First-principles data

With HSE06, we obtain for Hf4GaSnN2 in P-6m2 (remark: doubtful: it includes the strain energy of another functional's geometry) a formation energy from the elements of -1.11 eV atom⁻¹.

Calculations on Ni5Ga4Al in P4/mmm with r2SCAN+rVV10 yield a formation energy from the elements of -0.44 eV atom⁻¹.

With LAK, we obtain for LaY3HfZr3O14 in R-3m (remark: doubtful: it includes the strain energy of another functional's geometry) a formation energy from the elements of -3.90 eV atom⁻¹.

With PET-MAD-S 1.6 (machine-learned potential), we obtain for MgYAg6 in C2/m a formation energy from the elements of -0.18 eV atom⁻¹.

Calculations on Sn3Ge3N8 in Imm2 with PBEsol (remark: doubtful: two programs disagree under PBEsol) yield a formation energy from the elements of 0.06 eV atom⁻¹.

With r2SCAN, we obtain for La3Au3Al4Ga2 in Cm a formation energy from the elements of -0.69 eV atom⁻¹.

Calculations on W2ReS4Se2 in Cm with HSE06+D3(BJ) (remark: doubtful: it includes the strain energy of another functional's geometry) yield a formation energy from the elements of -0.67 eV atom⁻¹.

With PBEsol, we obtain for La5As3PSb in Cm a formation energy from the elements of -1.47 eV atom⁻¹.

Calculations on TiRuRhAl in F-43m with PBEsol yield a formation energy from the elements of -0.96 eV atom⁻¹.

Calculations on InGeTe3 in P-31m with LDA yield a formation energy from the elements of -0.15 eV atom⁻¹.

With SevenNet-0 (machine-learned potential), we obtain for Ta5Pd in P4/mmm a formation energy from the elements of -0.15 eV atom⁻¹.

Calculations on Ba3Sc2ZrO9 in P-3m1 with HSE06 yield a formation energy from the elements of -2.97 eV atom⁻¹.

With PBEsol, we obtain for Mo8AlCdGe2C4 in Imm2 a formation energy from the elements of -0.14 eV atom⁻¹.

With PBEsol, we obtain for Ti8Al2C3N3 in P-3m1 a formation energy from the elements of -1.24 eV atom⁻¹.

Calculations on Co4Pt3Pd2Ni in P4/mmm with HSE06 (remark: doubtful: it includes the strain energy of another functional's geometry) yield a formation energy from the elements of -0.33 eV atom⁻¹.

With MACE-MPA-0 (machine-learned potential), we obtain for CaPdGa2Ge in I4mm a formation energy from the elements of -0.60 eV atom⁻¹.

With PBEsol, we obtain for MoCo3Si4 in R3 a formation energy from the elements of -0.52 eV atom⁻¹.

With r2SCAN, we obtain for WMo2S5Te in Cm (remark: doubtful: it includes the strain energy of another functional's geometry) a formation energy from the elements of -0.82 eV atom⁻¹.

Calculations on Zr2Sn3Se10 in C2/m with rVV10 yield a formation energy from the elements of -0.69 eV atom⁻¹.

With TM, we obtain for YWN3 in Ama2 (remark: doubtful: it includes the strain energy of another functional's geometry) a formation energy from the elements of -0.99 eV atom⁻¹.

Calculations on BaSr2Zr2PbO9 in P3m1 with mBEEF yield a formation energy from the elements of -3.02 eV atom⁻¹.

Calculations on ZrSnSe3Te in Cc with r2SCAN+D3(BJ) (remark: doubtful: it includes the strain energy of another functional's geometry) yield a formation energy from the elements of -0.85 eV atom⁻¹.

With PBEsol, we obtain for NdIrInAl3Ga in Fmmm (remark: not the ground state) a formation energy from the elements of -0.60 eV atom⁻¹.

With r2SCAN, we obtain for Ag12Al5Ga in P-62m a formation energy from the elements of -0.05 eV atom⁻¹.

With HSE06, we obtain for Ni2AuZn in I-4m2 (remark: doubtful: it includes the strain energy of another functional's geometry) a formation energy from the elements of -0.04 eV atom⁻¹.

With rVV10, we obtain for MnCoPdAu6 in Cm (remark: doubtful: it includes the strain energy of another functional's geometry) a formation energy from the elements of 0.04 eV atom⁻¹.

Calculations on ZrS2 in P2_1/m with MACE-MPA-0 (machine-learned potential) yield a formation energy from the elements of -1.49 eV atom⁻¹. Measurements on ZrS2 (α, P-3m1) find a formation enthalpy of -577.39 kJ/mol (298 K).

With HSE06, we obtain for CsK2Br3 in Immm a formation energy from the elements of -1.93 eV atom⁻¹.

Calculations on Al2S3 in Cmc2_1 with r2SCAN+rVV10 yield a formation energy from the elements of -1.31 eV atom⁻¹. As measured, Al2S3 (P61) has a formation enthalpy of -724 kJ/mol (single crystal, 298 K).

With LDA, we obtain for Nb2CoIr5 in I4/mmm (remark: doubtful: it includes the strain energy of another functional's geometry) a formation energy from the elements of -0.55 eV atom⁻¹.

Calculations on CoTeS in P3m1 with rVV10 yield a formation energy from the elements of -0.27 eV atom⁻¹.

With r2SCAN, we obtain for RuCo2Ni2Al5 in Cm a formation energy from the elements of -0.65 eV atom⁻¹.